Simulation summary

1. a free-standing (101) film of 6 cation layers cut from tetragonal (P42/nmc) HfO2, indexed on a 3.6 × 3.6 × 5.2 Å cell, bare, doped with 2 Gd for Hf and 1 O vacancy per 45 Å² cell, dopants in the outermost cation layer: LDA on r2SCAN+rVV10 geometries (remark: not checked against measurements; the doped film is only metastable) solution energy (taking up bixbyite Gd2O3 and giving off monoclinic HfO2) -0.960 eV per Gd, change on doping in the vacuum-level step (face near the dopants minus far face) -0.18 eV
2. hexafluorobutadiene adsorbed on bare anatase TiO2(101), coverage 0.86 per nm², reacted: 2 of its F on 1 Ti, rearranged, and in the adsorbate 1 C-C bond formed: ωB97M-V//r2SCAN+rVV10 (remark: not checked against measurements; other products may be lower) reactive adsorption energy from the gas (negative if exothermic) -1.20 eV
3. RuF4(ads) → RuF3(ads) + F(ads) on the Ru(0001) surface: optB88-vdW//rev-vdW-DF2 (remark: the same calculation in rev-vdW-DF2 missed its lab check) activation barrier from the adsorbed reactant 0.25 eV
4. amorphous In-Ga-Zn oxide (In:Ga:Zn = 5:1:6), O atom (bonded to 1 In and 2 Zn; to 2 In and 2 Zn without the defect; 3.02 Å from the defect) at an O vacancy holding two H (charge +2; as one H on metal and a hydroxyl; the missing O was bonded to 1 In, 1 Ga and 1 Zn; nearest metals Zn at 1.7 Å, Ga at 2.0 Å, In at 2.8 Å, Zn at 3.3 Å and Zn at 3.3 Å): r²SCAN (remark: such values missed their lab check; a learned potential made the glass) quadrupole coupling C_Q of ¹⁷O 3.70 MHz, field-gradient asymmetry η 0.41
5. gaseous SnBr⁺, singlet, cation of: tin monobromide: ωB97X-D3(BJ) zero-point energy 0.020 eV, harmonic wavenumber 319 cm-1
6. polar orthorhombic (Pca21) HfO2 with Gd on 6.25% of the cation sites and Ta on 6.25% of the cation sites, no applied stress, random alloy modelled by one Hf28Gd2Ta2O64 SQS, single-domain, axis convention: 1 the longest axis, 3 parallel to P on the fluorite-referenced branch: LDA (remark: not checked against measurements) piezoelectric constant d33 -2.8 pm/V, piezoelectric constant d31 -1.5 pm/V, piezoelectric constant d32 -1.8 pm/V, piezoelectric constant d15 -1.5 pm/V, piezoelectric constant d24 8.1 pm/V, piezoelectric constant d33,f of a clamped film (along c) -4.00 pm/V
7. gaseous Si(OH)3(OEt)⁺, doublet, cation of: ethoxytrihydroxysilane: ωB97X-D3(BJ) zero-point energy 3.057 eV
8. HfCp(NMe2)3 adsorbed on fluorinated monoclinic HfO2(001), with 7.6 bridging F per nm², non-dissociative adsorption, θ = 0.95 nm⁻²: r2SCAN+rVV10 (remark: one of several forms of this termination; the surface is metastable, as it has a lower form) deformation energy of the surface 1.55 eV, deformation energy of the adsorbate 3.67 eV, interaction energy of the deformed adsorbate and surface -7.51 eV, nonlocal dispersion term of the adsorption energy -1.22 eV
9. bare GaAs(110), Cl atom (bonded to Ga of the surface) of the adsorbed product of the step MoO2Cl2 → MoO2Cl* + Cl*, coverage 0.74 per nm²: PBEsol ΔSCF on r2SCAN+rVV10 geometries (remark: its lab check passed, but had no case like this; the product may have lower forms) core-level Cl 2p3/2 binding energy (from the vacuum level of the adsorbate-free surface, calibrated to one measured line) 202.95 eV
10. β-trisilicon tetranitride, C_Si–Va_N pair, charge 0, Cs symmetry, atom: the defect's C, with 3 N as neighbours: r²SCAN on-site force constant (stiffest axis, with all other atoms held) 36.1 eV/Å², on-site force constant (middle axis, with all other atoms held) 35.8 eV/Å², on-site force constant (softest axis, with all other atoms held) 9.73 eV/Å²
11. amorphous phase of MgSiO3, reaction Mg-O + H2O → Mg-OH + H-O of one molecule with one Mg-O bond, one representative bond of length 1.99 Å between the attacked Mg (bound to 5 O) and the departing O (bound to 1 Si and 2 Mg, at 121° and 145° to the bond): r2SCAN+rVV10 (remark: not checked against measurements; a learned potential made the glass; other bonds change too; the search is unsure in glasses with a metal) energy of the molecule beside the bond before it reacts (relative to the free gas and the empty glass) -0.45 eV
12. adsorbate layer of (CH3)3CN on Al3Ta(110) with Al termination, surface cell area 1.86 nm²: optB88-vdW//rev-vdW-DF2 (remark: not checked against measurements) mean formation energy per adsorbate (0.5 per nm², against CH4(g), NH3(g) and H2(g)) 1.38 eV, mean formation energy per adsorbate (1.1 per nm², against CH4(g), NH3(g) and H2(g)) 1.35 eV, mean formation energy per adsorbate (1.6 per nm², against CH4(g), NH3(g) and H2(g)) 1.42 eV, mean formation energy per adsorbate (2.2 per nm², against CH4(g), NH3(g) and H2(g)) 1.46 eV, mean formation energy per adsorbate (2.7 per nm², against CH4(g), NH3(g) and H2(g)) 1.51 eV, mean formation energy per adsorbate (3.2 per nm², against CH4(g), NH3(g) and H2(g)) 1.66 eV
13. gas-phase reaction GeCl3(OSiH3) → GeCl2(OSiH3) + Cl: PBE0-D3(BJ) bond dissociation enthalpy at 298 K 372.9 kJ/mol, reaction entropy at 298 K and 1 bar 135 J/(mol K)
14. HfSiO4 (space group I41/amd), vacancy of Si, net spin 1 μB at charge -3 and 0 μB at charge -4, in a metastable form at charge -3: DD-r2SCAN (remark: one charge is never the lowest (negative U); an unsure charge correction; such values missed their lab check) vertical emission energy if radiative (electron capture at charge -3) 3.79 eV, vertical photoionization energy (electron release from charge -4) 6.54 eV, vertical emission energy if radiative (hole capture at charge -4) 2.05 eV, vertical photoionization energy (hole release from charge -3) 4.80 eV
15. ZrB2 (space group P6/mmm), Co migration by the vacancy mechanism, on Zr's site, paired with a vacancy of Zr: optB86b-vdW on r2SCAN geometries (remark: the same calculation in r2SCAN missed its lab check; may not be converged with the cell's size; an upper bound; a lower path may be missing) activation energy of diffusion at a fixed vacancy concentration 4.22 eV
16. the reaction Pt(acac)2(g) + 3 SiH2Cl2(g) → PtSi(s) + 2 CH3C(O)CHCCH2(g) + 2 SiCl2(g) + H2(g) + 2 HCl(g) + 2 H2O(g), acac: acetylacetonate: ωB97M-V with measured sublimation enthalpies and rev-vdW-DF2's formation energy of the solid (remark: this method missed its lab check) reaction enthalpy at 298 K 4.55 eV
17. MoH2* → MoH* + H* on the Mo/N-terminated β-Mo2N(001) surface: optB88-vdW//rev-vdW-DF2 (remark: the same calculation in rev-vdW-DF2 missed its lab check) activation barrier from the adsorbed reactant 0.75 eV
18. amorphous In-Ga-Zn oxide (In:Ga:Zn = 1:3:2), O atom (bonded to 1 In and 3 Zn; 2.62 Å from the defect) at an O vacancy holding two H (charge +2; as one H on metal and a hydroxyl; the missing O was bonded to 1 Ga and 3 Zn; nearest metals Ga at 1.7 Å, Zn at 2.1 Å, Zn at 2.2 Å, Zn at 2.7 Å and Ga at 3.0 Å): LAK on r2SCAN geometries (remark: such values missed their lab check; a learned potential made the glass; includes a lasting rearrangement of the glass) quadrupole coupling C_Q of ¹⁷O -2.18 MHz
19. cubic perovskite ScRh3B, relaxed using the r2SCAN functional: HSE06 + Boltzmann transport with a constant mean free path (remark: the same calculation in r2SCAN missed its lab check) ordinary weak-field Hall coefficient at 295 K (negative if electron-like) 0.769 ×10⁻¹⁰ m³/C
20. polar orthorhombic (Pca21) Hf0.5Zr0.5O2 with Sc on 12.5% of the cation sites and Ta on 12.5% of the cation sites, stress-free, one quasi-random Hf12Zr12Sc4Ta4O64 cell: LDA (remark: not checked against measurements) mean optical permittivity 5.44
21. rhombohedral barium metatitanate, point defect As_i, growth conditions chosen to minimise the dopant's formation energy, As chemical potential 0 eV referenced to the element: r2SCAN with HSE06 band edges (remark: a lower state may be missing; not checked against measurements) formation energy with Fermi level at valence band top (charge +4) -2.91 eV, formation energy with Fermi level at valence band top (charge +3) -1.83 eV, formation energy with Fermi level at valence band top (charge +2) 1.65 eV, formation energy with Fermi level at valence band top (charge +1) 4.29 eV, formation energy with Fermi level at valence band top (charge 0) 7.71 eV, formation energy with Fermi level at valence band top (charge -1) 10.66 eV
22. rock-salt tantalum(IV) carbide (space group Fm-3m), relaxed using the r2SCAN functional: r2SCAN+SOC + Boltzmann transport with a constant mean free path (remark: not checked against measurements) transverse orbital magnetoresistance Δρ/ρ (averaged over three axes, with field times mean free path at 100 T nm) 0.23 %, transverse orbital magnetoresistance Δρ/ρ (averaged over three axes, with field times mean free path at 1000 T nm) 10 %, longitudinal orbital magnetoresistance Δρ/ρ (averaged over three axes, with field times mean free path at 100 T nm) 0.089 %, longitudinal orbital magnetoresistance Δρ/ρ (averaged over three axes, with field times mean free path at 1000 T nm) 2.9 %
23. clean a-InGaZnO4 slab, surface Ga atom (bonded to 3 O, and to N of the adsorbate; 1.8 Å below the adsorbate-free surface's top heavy atom; one of 2 alike) beside the adsorbed product of the step Ta(NMe2)5 → Ta(NMe2)4* + NMe2*, at a coverage of 0.86/nm²: r2SCAN+rVV10 (remark: one small patch, and a learned potential made the glass; the product may have lower forms) shortest bond length Ga-O 1.82 Å, longest bond length Ga-O 1.90 Å, bond length Ga-N (to the adsorbate) 1.94 Å
24. R3m phase of InGaZnO4 with antimony impurities occupying 4% of the gallium lattice sites (4.9×10²⁰ per cm³), gallium and zinc occupying different crystal layers, neutral dopant superlattice, r2SCAN cell parameters of the undoped host, SOC excluded: TASK on r2SCAN geometries (remark: not checked against measurements; the conduction band edge is ill-defined) shift on doping of the lowest level into which the conduction band edge splits -0.840 eV, spectral weight of the lowest level into which the conduction band edge splits 36 %, shift on doping of the second-lowest level into which the conduction band edge splits 0.317 eV, spectral weight of the second-lowest level into which the conduction band edge splits 64 %